{"formula": "4H-SiC:B (P63mc, 0.781% of Si sites, [B] = 3.8×10²⁰ cm⁻³)", "case": "periodic array of neutral dopants, site beside 4 C (hexagonal), at the undoped r2SCAN lattice, site symmetry 3m, no spin-orbit coupling", "xc": "LAK on r2SCAN geometries", "remark": "the same calculation in HSE06 missed its lab check; another form is close in energy, and other methods may prefer it", "theoretical change in Eg on adding as many holes to the undoped host in jellium [eV]": 0.010, "optical effective mass m*_opt of the dopant-free host with as many holes and a uniform neutralizing background [m0]": 1.17, "unscreened plasma energy of the undoped host at the same hole concentration with a jellium background [eV]": 0.666}
{"formula": "In2O3 (cubic, Ia-3) with 6.25% Zr occupancy of the In sublattice (1.9×10²¹ cm⁻³)", "case": "periodic array of neutral dopants, site beside 6 O, at the undoped r2SCAN lattice, site symmetry 2, no spin-orbit coupling", "xc": "LAK on r2SCAN geometries", "remark": "the same calculation in HSE06 missed its lab check; another form is close in energy, and other methods may prefer it", "theoretical ΔEg (undoped host, same electron density, jellium background) [eV]": -0.014, "optical bandgap increase of the undoped host with as many excess electrons in a homogeneous neutralizing background [eV]": 1.671, "m*e,opt of the undoped host at matched carrier density with jellium compensation [m0]": 0.462, "intraband plasma frequency of the pure host at equal electron doping with a homogeneous neutralizing background [eV]": 2.39}
{"formula": "Fd-3m Ge with [P_Ge] = 1.4×10²¹ cm⁻³ (3.12% of lattice sites)", "case": "periodic array of neutral dopants, at the undoped r2SCAN lattice, no spin-orbit coupling, conduction band edge taken at L", "xc": "HSE06 on r2SCAN geometries", "remark": "this method missed its lab check; the band edge that is followed isn't the host's outermost in this method", "theoretical ΔEg (undoped host, same electron density, jellium background) [eV]": -0.025}
{"formula": "ZnO (space group P63mc) with 1.39% Si occupancy of the Zn sites (5.9×10²⁰ Si atoms per cm³)", "case": "periodic array of neutral dopants, at the undoped r2SCAN lattice, no spin-orbit coupling", "xc": "r²SCAN", "remark": "the same calculation in HSE06 missed its lab check", "theoretical ΔEg (undoped host, same electron density, jellium background) [eV]": -0.025, "optical bandgap increase of the undoped host with as many excess electrons in a homogeneous neutralizing background [eV]": 1.335, "m*e,opt of the undoped host at matched carrier density with jellium compensation [m0]": 0.469, "intraband plasma frequency of the pure host at equal electron doping with a homogeneous neutralizing background [eV]": 1.86}
{"formula": "InGaZnO4:Hf (R3m) at a doping concentration of 4.9×10²⁰ cm⁻³ (4% of Ga replaced)", "case": "crystal with Ga and Zn in separate layers, periodic array of neutral dopants, at the undoped r2SCAN lattice, no spin-orbit coupling", "xc": "TASK on r2SCAN geometries", "remark": "the same calculation in HSE06 missed its lab check", "theoretical ΔEg (undoped host, same electron density, jellium background) [eV]": -0.011, "optical bandgap increase of the undoped host with as many excess electrons in a homogeneous neutralizing background [eV]": 0.714, "m*e,opt of the undoped host at matched carrier density with jellium compensation [m0]": 0.367, "intraband plasma frequency of the pure host at equal electron doping with a homogeneous neutralizing background [eV]": 1.36}
{"formula": "SnO2 (P42/mnm) with Br on 3.12% of the O sites (1.7×10²¹ cm⁻³)", "case": "periodic array of neutral dopants, at the undoped r2SCAN lattice, site symmetry m, no spin-orbit coupling", "xc": "LAK on r2SCAN geometries", "remark": "the same calculation in HSE06 missed its lab check; another form is close in energy, and other methods may prefer it", "theoretical ΔEg (undoped host, same electron density, jellium background) [eV]": -0.004, "optical bandgap increase of the undoped host with as many excess electrons in a homogeneous neutralizing background [eV]": 1.777, "m*e,opt of the undoped host at matched carrier density with jellium compensation [m0]": 0.453, "intraband plasma frequency of the pure host at equal electron doping with a homogeneous neutralizing background [eV]": 2.29}
{"formula": "InAs (space group F-43m) doped with 5.6×10²⁰ cm⁻³ Zn occupying 3.12% of the In sublattice", "case": "periodic array of neutral dopants, at the undoped r2SCAN+rVV10 lattice, no spin-orbit coupling", "xc": "r²SCAN", "remark": "the same calculation in HSE06 missed its lab check", "theoretical change in Eg on adding as many holes to the undoped host in jellium [eV]": 0.010, "absorption-edge blueshift for the pristine host with as many holes and a uniform compensating background [eV]": 0.405, "optical effective mass m*_opt of the dopant-free host with as many holes and a uniform neutralizing background [m0]": 0.476, "unscreened plasma energy of the undoped host at the same hole concentration with a jellium background [eV]": 1.27}
{"formula": "P-4m2 phase of Si3Ge with arsenic substituted for 6.25% of its germanium atoms (7.5×10²⁰ dopants per cm³)", "case": "ordered alloy, periodic array of neutral dopants, at the undoped r2SCAN lattice, no spin-orbit coupling", "xc": "HSE06 on r2SCAN geometries", "remark": "this method missed its lab check", "theoretical ΔEg (undoped host, same electron density, jellium background) [eV]": -0.038}
{"formula": "P63mc 4H-SiC with 2.78% As occupancy of the C sublattice (1.3×10²¹ cm⁻³)", "case": "periodic array of neutral dopants, site beside 4 Si (hexagonal), at the undoped r2SCAN lattice, site symmetry 3m, no spin-orbit coupling", "xc": "TASK on r2SCAN geometries", "remark": "the same calculation in HSE06 missed its lab check; another form is close in energy, and other methods may prefer it", "theoretical ΔEg (undoped host, same electron density, jellium background) [eV]": -0.035, "m*e,opt of the undoped host at matched carrier density with jellium compensation [m0]": 0.427, "intraband plasma frequency of the pure host at equal electron doping with a homogeneous neutralizing background [eV]": 2.08}
{"formula": "GaAs (space group F-43m) doped with 6.9×10²⁰ cm⁻³ Te occupying 3.12% of the As sublattice", "case": "periodic array of neutral dopants, at the undoped r2SCAN lattice, no spin-orbit coupling", "xc": "LAK on r2SCAN geometries", "remark": "the same calculation in HSE06 missed its lab check", "theoretical ΔEg (undoped host, same electron density, jellium background) [eV]": -0.007}
{"formula": "3C-SiC (F-43m) containing 1.8×10²¹ cm⁻³ of substitutional As_C (3.7% of the C sublattice)", "case": "periodic array of neutral dopants, at the undoped r2SCAN lattice, no spin-orbit coupling", "xc": "r²SCAN", "remark": "the same calculation in HSE06 missed its lab check", "theoretical ΔEg (undoped host, same electron density, jellium background) [eV]": -0.016, "m*e,opt of the undoped host at matched carrier density with jellium compensation [m0]": 0.380, "intraband plasma frequency of the pure host at equal electron doping with a homogeneous neutralizing background [eV]": 2.55}
{"formula": "diamond-structure Si (Fd-3m) in which Ga replaces 1.85% of the atoms (N_Ga = 9.2×10²⁰ cm⁻³)", "case": "periodic array of neutral dopants, at the undoped r2SCAN lattice, no spin-orbit coupling", "xc": "TASK on r2SCAN geometries", "remark": "the same calculation in HSE06 missed its lab check", "theoretical change in Eg on adding as many holes to the undoped host in jellium [eV]": 0.020, "optical effective mass m*_opt of the dopant-free host with as many holes and a uniform neutralizing background [m0]": 0.339, "unscreened plasma energy of the undoped host at the same hole concentration with a jellium background [eV]": 1.93}
{"formula": "3C-SiC (F-43m) with As on 3.12% of the Si sites (1.5×10²¹ cm⁻³)", "case": "periodic array of neutral dopants, at the undoped r2SCAN lattice, no spin-orbit coupling", "xc": "HSE06 on r2SCAN geometries", "remark": "this method missed its lab check", "theoretical ΔEg (undoped host, same electron density, jellium background) [eV]": -0.052, "m*e,opt of the undoped host at matched carrier density with jellium compensation [m0]": 0.358, "intraband plasma frequency of the pure host at equal electron doping with a homogeneous neutralizing background [eV]": 2.41}
{"formula": "β-Ga2O3 (C2/m) with Sn on 1.67% of the Ga sites (6.3×10²⁰ cm⁻³)", "case": "periodic array of neutral dopants, site beside 6 O, at the undoped r2SCAN lattice, site symmetry m, no spin-orbit coupling", "xc": "TASK on r2SCAN geometries", "remark": "the same calculation in HSE06 missed its lab check", "theoretical ΔEg (undoped host, same electron density, jellium background) [eV]": -0.024, "optical bandgap increase of the undoped host with as many excess electrons in a homogeneous neutralizing background [eV]": 0.761, "m*e,opt of the undoped host at matched carrier density with jellium compensation [m0]": 0.405, "intraband plasma frequency of the pure host at equal electron doping with a homogeneous neutralizing background [eV]": 1.47}
{"formula": "diamond-structure Ge (Fd-3m) in which Al replaces 0.781% of the atoms (N_Al = 3.4×10²⁰ cm⁻³)", "case": "periodic array of neutral dopants, at the undoped r2SCAN lattice, no spin-orbit coupling, conduction band edge taken at L", "xc": "r²SCAN", "remark": "the same calculation in HSE06 missed its lab check; the band edge that is followed isn't the host's outermost in this method", "theoretical change in Eg on adding as many holes to the undoped host in jellium [eV]": 0.004}
{"formula": "crystalline InGaZnO4 (R3m) at a substitutional Sc doping level of 3.1×10²¹/cm³ (Zn-site fraction 25%)", "case": "crystal with Ga and Zn in separate layers, periodic array of neutral dopants, at the undoped r2SCAN lattice, no spin-orbit coupling", "xc": "LAK on r2SCAN geometries", "remark": "the same calculation in HSE06 missed its lab check", "theoretical ΔEg (undoped host, same electron density, jellium background) [eV]": 0.034, "optical bandgap increase of the undoped host with as many excess electrons in a homogeneous neutralizing background [eV]": 2.003, "m*e,opt of the undoped host at matched carrier density with jellium compensation [m0]": 0.644, "intraband plasma frequency of the pure host at equal electron doping with a homogeneous neutralizing background [eV]": 2.56}